Calculated properties

- Fr3AmF8 (I4/mmm): r2SCAN shifted to the HSE06 gap RI (long-wavelength limit) 1.64, electronic part of the relative permittivity (ε<sub>el</sub>) 2.70, real refractive index (589 nm) 1.69, long-wavelength birefringence 0.008, birefringence (λ = 589 nm) 0.019, direct absorption onset at α = 1 μm⁻¹ 2.96 eV
- Ag2P2O7 (C2/m): r2SCAN shifted to the HSE06 gap RI (long-wavelength limit) 2.32, electronic part of the relative permittivity (ε<sub>el</sub>) 5.38, real refractive index (589 nm) 3.66, long-wavelength birefringence 1.009, birefringence (λ = 589 nm) 3.150, direct absorption onset at α = 1 μm⁻¹ 2.17 eV
- C14H32Cl8Fe2N4O6 (P-1): r2SCAN+rVV10 shifted to the HSE06 gap RI (long-wavelength limit) 1.68, electronic part of the relative permittivity (ε<sub>el</sub>) 2.83, real refractive index (589 nm) 1.72, long-wavelength birefringence 0.026, birefringence (λ = 589 nm) 0.031, ν<sub>d</sub> 26
- RbNa<sub>2</sub>HgF<sub>8</sub> (P-1, #2): r2SCAN shifted to the HSE06 gap RI (long-wavelength limit) 1.67, electronic part of the relative permittivity (ε<sub>el</sub>) 2.78, real refractive index (589 nm) 1.78, long-wavelength birefringence 0.157, birefringence (λ = 589 nm) 0.224, direct absorption onset at α = 1 μm⁻¹ 2.69 eV
- RbNbO(P<sub>2</sub>O<sub>7</sub>) (P2<sub>1</sub>/c, #14): r2SCAN shifted to the HSE06 gap RI (long-wavelength limit) 1.66, electronic part of the relative permittivity (ε<sub>el</sub>) 2.76, real refractive index (589 nm) 1.68, long-wavelength birefringence 0.054, birefringence (λ = 589 nm) 0.055, ν<sub>d</sub> 41
- TlAgPaTe<sub>3</sub> (Cmcm, #63): r2SCAN+rVV10 shifted to the HSE06 gap RI (long-wavelength limit) 2.90, electronic part of the relative permittivity (ε<sub>el</sub>) 8.43, real refractive index (589 nm) 3.25, long-wavelength birefringence 0.129, birefringence (λ = 589 nm) 0.211, direct absorption onset at α = 1 μm⁻¹ 2.07 eV
- Li<sub>2</sub>ZnMnCl<sub>6</sub> (R3, #146): r2SCAN+U shifted to the HSE06 gap RI (long-wavelength limit) 1.82, electronic part of the relative permittivity (ε<sub>el</sub>) 3.30, real refractive index (589 nm) 1.85, long-wavelength birefringence 0.001, birefringence (λ = 589 nm) 0.002, ν<sub>d</sub> 39
- Ba<sub>2</sub>MnO<sub>3</sub> (C2/c, #15): r2SCAN+U shifted to the HSE06 gap RI (long-wavelength limit) 2.01, electronic part of the relative permittivity (ε<sub>el</sub>) 4.05, real refractive index (589 nm) 2.07, long-wavelength birefringence 0.027, birefringence (λ = 589 nm) 0.032, ν<sub>d</sub> 22
- K<sub>2</sub>TlUSe<sub>4</sub> (P2/m, #10): r2SCAN+rVV10 shifted to the HSE06 gap RI (long-wavelength limit) 2.58, electronic part of the relative permittivity (ε<sub>el</sub>) 6.67, real refractive index (589 nm) 2.96, long-wavelength birefringence 0.547, birefringence (λ = 589 nm) 0.751, direct absorption onset at α = 1 μm⁻¹ 1.31 eV
- Pb<sub>2</sub>MgSnCl<sub>8</sub> (P2/m, #10): r2SCAN shifted to the HSE06 gap + spin-orbit coupling RI (long-wavelength limit) 2.04, electronic part of the relative permittivity (ε<sub>el</sub>) 4.15, real refractive index (589 nm) 2.13, long-wavelength birefringence 0.046, birefringence (λ = 589 nm) 0.042, ν<sub>d</sub> 15
- CaNp(PO<sub>4</sub>)<sub>2</sub> (C2, #5): r2SCAN shifted to the HSE06 gap RI (long-wavelength limit) 1.77, electronic part of the relative permittivity (ε<sub>el</sub>) 3.12, real refractive index (589 nm) 1.79, long-wavelength birefringence 0.058, birefringence (λ = 589 nm) 0.059, ν<sub>d</sub> 39
- KLaSe<sub>4</sub> (P4/nbm, #125): r2SCAN+rVV10 shifted to the HSE06 gap RI (long-wavelength limit) 2.53, electronic part of the relative permittivity (ε<sub>el</sub>) 6.40, real refractive index (589 nm) 2.78, long-wavelength birefringence 0.486, birefringence (λ = 589 nm) 0.661, direct absorption onset at α = 1 μm⁻¹ 2.38 eV
- Tl3TbAc2Te6 (C2/m): r2SCAN+rVV10 shifted to the HSE06 gap RI (long-wavelength limit) 2.88, electronic part of the relative permittivity (ε<sub>el</sub>) 8.27, real refractive index (589 nm) 3.30, long-wavelength birefringence 0.012, birefringence (λ = 589 nm) 0.005, direct absorption onset at α = 1 μm⁻¹ 2.41 eV
- Ag<sub>8</sub>GeTe<sub>6</sub> (Pmn2<sub>1</sub>, #31): r2SCAN+rVV10 shifted to the HSE06 gap RI (long-wavelength limit) 3.31, electronic part of the relative permittivity (ε<sub>el</sub>) 10.9, real refractive index (589 nm) 3.84, long-wavelength birefringence 0.085, birefringence (λ = 589 nm) 0.044, direct absorption onset at α = 1 μm⁻¹ 1.15 eV
- BaSm<sub>2</sub>CoO<sub>5</sub> (Immm, #71): r2SCAN+U shifted to the HSE06 gap RI (long-wavelength limit) 2.05, electronic part of the relative permittivity (ε<sub>el</sub>) 4.21, real refractive index (589 nm) 2.10, long-wavelength birefringence 0.026, birefringence (λ = 589 nm) 0.032, ν<sub>d</sub> 32
- Na4US5 (I4/m): r2SCAN shifted to the HSE06 gap RI (long-wavelength limit) 2.37, electronic part of the relative permittivity (ε<sub>el</sub>) 5.59, real refractive index (589 nm) 2.85, long-wavelength birefringence 0.009, birefringence (λ = 589 nm) 0.320, direct absorption onset at α = 1 μm⁻¹ 2.18 eV
- KLiMnI<sub>4</sub> (I-4, #82): r2SCAN+U+rVV10 shifted to the HSE06 gap RI (long-wavelength limit) 1.86, electronic part of the relative permittivity (ε<sub>el</sub>) 3.45, real refractive index (589 nm) 1.91, long-wavelength birefringence 0.096, birefringence (λ = 589 nm) 0.109, ν<sub>d</sub> 22
- RbPaN2 (R-3m): r2SCAN shifted to the HSE06 gap RI (long-wavelength limit) 2.37, electronic part of the relative permittivity (ε<sub>el</sub>) 5.62, real refractive index (589 nm) 2.50, long-wavelength birefringence 0.330, birefringence (λ = 589 nm) 0.394, ν<sub>d</sub> 13
- LiCu(SO<sub>4</sub>)(OH) (P2<sub>1</sub>/m, #11): r2SCAN shifted to the HSE06 gap RI (long-wavelength limit) 1.60, electronic part of the relative permittivity (ε<sub>el</sub>) 2.56, real refractive index (589 nm) 1.62, long-wavelength birefringence 0.081, birefringence (λ = 589 nm) 0.091, ν<sub>d</sub> 51
- CsRbHfF6 (P-31c): r2SCAN shifted to the HSE06 gap RI (long-wavelength limit) 1.41, electronic part of the relative permittivity (ε<sub>el</sub>) 1.98, real refractive index (589 nm) 1.41, long-wavelength birefringence 0.011, birefringence (λ = 589 nm) 0.012, ν<sub>d</sub> 88
- BaSr(CN<sub>2</sub>)I<sub>2</sub> (Cm, #8): r2SCAN+rVV10 shifted to the HSE06 gap RI (long-wavelength limit) 1.93, electronic part of the relative permittivity (ε<sub>el</sub>) 3.71, real refractive index (589 nm) 1.98, long-wavelength birefringence 0.224, birefringence (λ = 589 nm) 0.248, ν<sub>d</sub> 27
- RbNTeO3F4 (P-1): r2SCAN shifted to the HSE06 gap RI (long-wavelength limit) 1.59, electronic part of the relative permittivity (ε<sub>el</sub>) 2.52, real refractive index (589 nm) 1.61, long-wavelength birefringence 0.140, birefringence (λ = 589 nm) 0.153, ν<sub>d</sub> 41
- C<sub>24</sub>H<sub>28</sub>Nd<sub>2</sub>O<sub>26</sub> (P-1, #2): r2SCAN+rVV10 shifted to the HSE06 gap RI (long-wavelength limit) 1.76, electronic part of the relative permittivity (ε<sub>el</sub>) 3.10, real refractive index (589 nm) 1.84, long-wavelength birefringence 0.357, birefringence (λ = 589 nm) 0.458, ν<sub>d</sub> 9.3
- C<sub>15</sub>H<sub>12</sub>BrNO<sub>2</sub>S (P-1, #2): r2SCAN+rVV10 shifted to the HSE06 gap RI (long-wavelength limit) 1.92, electronic part of the relative permittivity (ε<sub>el</sub>) 3.68, real refractive index (589 nm) 2.06, long-wavelength birefringence 0.659, birefringence (λ = 589 nm) 0.924, direct absorption onset at α = 1 μm⁻¹ 2.97 eV
- BaPdO(AsO<sub>4</sub>) (C2/c, #15): r2SCAN shifted to the HSE06 gap RI (long-wavelength limit) 2.94, electronic part of the relative permittivity (ε<sub>el</sub>) 8.63, long-wavelength birefringence 2.485, birefringence (λ = 589 nm) 1.080, direct absorption onset at α = 1 μm⁻¹ 1.49 eV, theoretical E<sub>onset</sub> − E<sub>g</sub> 0.00 eV
- Cs<sub>5</sub>Ga<sub>3</sub>Se<sub>7</sub> (C2/m, #12): r2SCAN+rVV10 shifted to the HSE06 gap RI (long-wavelength limit) 2.07, electronic part of the relative permittivity (ε<sub>el</sub>) 4.30, real refractive index (589 nm) 2.16, long-wavelength birefringence 0.103, birefringence (λ = 589 nm) 0.116, ν<sub>d</sub> 16
- LuCmV2O8 (I-4m2): r2SCAN shifted to the HSE06 gap RI (long-wavelength limit) 2.06, electronic part of the relative permittivity (ε<sub>el</sub>) 4.26, real refractive index (589 nm) 2.12, long-wavelength birefringence 0.146, birefringence (λ = 589 nm) 0.156, ν<sub>d</sub> 29
- C<sub>17</sub>H<sub>12</sub>ClNO<sub>5</sub> (P-1, #2): r2SCAN+rVV10 shifted to the HSE06 gap RI (long-wavelength limit) 1.79, electronic part of the relative permittivity (ε<sub>el</sub>) 3.21, real refractive index (589 nm) 1.85, long-wavelength birefringence 0.316, birefringence (λ = 589 nm) 0.381, ν<sub>d</sub> 16
- C<sub>9</sub>H<sub>8</sub>N<sub>2</sub>O (P-1, #2): r2SCAN+rVV10 shifted to the HSE06 gap RI (long-wavelength limit) 1.89, electronic part of the relative permittivity (ε<sub>el</sub>) 3.57, real refractive index (589 nm) 1.99, long-wavelength birefringence 0.675, birefringence (λ = 589 nm) 0.842, ν<sub>d</sub> 9.8
- GaC<sub>4</sub>N<sub>2</sub>H<sub>4</sub>Cl<sub>3</sub> (C2/c, #15): r2SCAN+rVV10 shifted to the HSE06 gap RI (long-wavelength limit) 1.76, electronic part of the relative permittivity (ε<sub>el</sub>) 3.10, real refractive index (589 nm) 1.80, long-wavelength birefringence 0.079, birefringence (λ = 589 nm) 0.084, ν<sub>d</sub> 29
- RbCoBr<sub>2</sub>F (P2<sub>1</sub>/m, #11): r2SCAN+U+rVV10 shifted to the HSE06 gap RI (long-wavelength limit) 1.78, electronic part of the relative permittivity (ε<sub>el</sub>) 3.16, real refractive index (589 nm) 1.81, long-wavelength birefringence 0.075, birefringence (λ = 589 nm) 0.087, ν<sub>d</sub> 33
- CCl<sub>4</sub> (P2<sub>1</sub>/c, #14): r2SCAN+rVV10 shifted to the HSE06 gap RI (long-wavelength limit) 1.71, electronic part of the relative permittivity (ε<sub>el</sub>) 2.92, real refractive index (589 nm) 1.73, long-wavelength birefringence 0.009, birefringence (λ = 589 nm) 0.009, ν<sub>d</sub> 49